First-principles data

Q: What does GGA-PBEsol give for Bi2In6Ni(10-10) surface (space group No. 189) (13.8 Å film)?
A: The density of states within about 0.2 eV of the Fermi level is 0.507 states/eV per atom.

Q: What does SCAN+rVV10 give for aluminum(10-11) surface (space group No. 166) (12.2 Å film)?
A: The calculated band gap is 0.0 eV.
Measurements on bulk Al (phase not stated) find a band gap of 0 eV (a metal, no gap).

Q: What does HSE06 hybrid DFT give for Lu substituting for Y in Y3Ge5 (space group P-62c) (1 in 12)?
A: The density of states within about 0.4 eV of the Fermi level is 0.240 states/eV per atom.

Q: What does rev-vdW-DF2 give for SnGeAs4Te8 (space group C2/m)?
A: The volume is 28 Å³/atom.

Task: estimate the GGA-PBEsol result for Bi incorporated on the Te sublattice (site 1 of 2) in Zn3SSeTe (space group No. 6) (1 in 4).
Answer: calculated gap between filled and empty levels 0.000 eV

Q: What does GGA-PBEsol give for Si incorporated on the Sn sublattice in SnIr (space group No. 164) (1 in 18)?
A: The substitution energy is -0.8 eV.

Q: What does r2SCAN+rVV10+SOC give for vanadium incorporated on the Mo sublattice in MoTiW2S8 (space group No. 156) (1 in 4)?
A: The density of states within about 0.4 eV of the Fermi level is 0.190 states/eV per atom.

Q: What does MS0 give for Pd16Te15Cl (space group No. 187)?
A: The density of states within about 0.4 eV of the Fermi level is 0.511 states/eV per atom.

Task: estimate the r2SCAN meta-GGA result for Mg4TeS3O16 (space group No. 215) (remark: doubtful).
Answer: hole mass (harmonic mean over directions) 3.186 m_e

Task: estimate the GGA-PBEsol result for D03 trimanganese silicide (remark: doubtful).
Answer: density of states within about 0.4 eV of the Fermi level 0.963 states/eV per atom, spin polarisation near the Fermi level 65.54 % and largest spin moment on one atom 2.242 μB
Measurements on Mn3Si (Fm-3m) find an ordered moment of 0.2 μB (Heusler type, for Mn, Mn II site, approximate).

Q: What does vdW-DF3-opt1 give for Bi substituting for Pb (site 2 of 2) in LiIrPb2O6 (space group R3) (1 in 8)?
A: The density of states within about 0.4 eV of the Fermi level is 0.383 states/eV per atom.

Q: What does r2SCAN meta-GGA give for Ga2Ir3La3 (space group No. 63)?
A: The energy of formation is -0.8 eV/atom.

Q: What does rVV10 give for a (111) slab of Rh3Ti (about 13 Å thick, with Ir for the outermost Rh)?
A: The density of states within about 0.2 eV of the Fermi level is 1.022 states/eV per atom.

Task: estimate the GGA-PBEsol result for a neutral O vacancy (site 8 of 9) in LuY3La2O9 (space group No. 156) (45-atom cell, from the pure elements).
Answer: defect formation energy 6.6 eV

Task: estimate the PET-MAD-S 1.6 (machine-learned potential) result for AgFrF5(100) surface (space group No. 12) (13.3 Å film).
Answer: surface energy 0.2 J/m2

Q: What does HSE06 hybrid DFT give for Mn incorporated on the Ti sublattice (5-fold site) in Ti2Ge (space group No. 129) (1 in 16)?
A: The largest spin moment on one atom is 4.223 μB.

Q: What does GGA-PBEsol give for the (11-20) surface of InVSe2 (space group P-6m2) (8.2 Å film)?
A: The density of states within about 0.2 eV of the Fermi level is 0.667 states/eV per atom.

Task: estimate the r2SCAN+rVV10 result for the neutral S self-interstitial in 2H-chromium disulfide (24-atom cell, Cr-rich).
Answer: defect formation energy 2.9 eV

Task: estimate the r2SCAN meta-GGA result for GaCoIrHf (space group No. 216).
Answer: density of states within about 0.4 eV of the Fermi level 0.261 states/eV per atom, spin polarisation near the Fermi level 84.40 % and largest spin moment on one atom 1.246 μB

Task: estimate the GGA-PBEsol result for P incorporated on the C sublattice in SnSi4CGe4 (space group No. 119) (1 in 5).
Answer: substitution energy -3.3 eV

Q: What does GGA-PBEsol give for the (010) surface of TiWO5 (space group Cm) (7.6 Å film)?
A: The surface energy is 0.5 J/m2.

Q: What does GGA-PBEsol give for Ga5PtRh4(101) surface (space group No. 123) (8.6 Å film)?
A: The density of states within about 0.2 eV of the Fermi level is 0.433 states/eV per atom.

Task: estimate the rMS-RPBEl result for a neutral Br vacancy (site 1 of 2) in SbBrCl3 (space group No. 1) (30-atom cell, from the pure elements) (remark: doubtful: it includes the strain energy of another functional's geometry).
Answer: defect formation energy 0.4 eV

Task: estimate the HSE06 hybrid DFT result for a neutral O vacancy (next to 1 Ca and 5 Mg) in VMg6CaO8 (space group No. 123) (32-atom cell, from the pure elements).
Answer: defect formation energy 6.8 eV

Q: What does r2SCAN meta-GGA give for Al incorporated on the Ge sublattice in HgEuGeSe4 (space group No. 40) (1 in 4)?
A: The net spin moment of the cell is 27 μB and the largest spin moment on one atom is 6.756 μB.

Task: estimate the MGGAC result for V substituting for Al in ZnAl2O4 spinel (space group Fd-3m) (1 in 8).
Answer: net spin moment of the cell 2.006 μB and largest spin moment on one atom 1.852 μB

Q: What does GGA-PBEsol give for a (100) slab of Sn2InPdBa (about 10 Å thick (on the ordered crystal's own axes))?
A: The calculated band gap is 0.0 eV.

Q: What does r2SCAN meta-GGA give for a neutral As vacancy (site 3 of 3) in Ga9NAs8 (space group P31m) (36-atom cell)?
A: The mean outward shift of the defect site's first shell of neighbours is -0.235 Å and the largest shift of a host atom is 0.573 Å.

Task: estimate the HSE06 hybrid DFT result for Al4InAs3Sb2(100) surface (space group No. 5) (18.8 Å film).
Answer: mean distance to the nearest neighbour 2.531 Å, distance between the film's outermost nuclei 17.87 Å and shortest distance between two atoms 2.452 Å

Task: estimate the HSE06 hybrid DFT result for Sc5C(11-20) surface (space group No. 166) (9.8 Å film).
Answer: density of states within about 0.2 eV of the Fermi level 0.696 states/eV per atom

Q: What does PET-OMat-S+D3(BJ) (machine-learned potential) give for Ce incorporated on the Nb sublattice in lithium niobite (space group No. 194) (1 in 8)?
A: The substitution energy is 1.1 eV.

Q: What does DFT-LDA give for the (001) surface of SrCu2In5 (space group C2/m) (4.0 Å film)?
A: The work function is 4.1 eV.